First-principles data

r2SCAN meta-GGA run on TaFeSi in Pnma finished: bulk elastic modulus = 196 GPa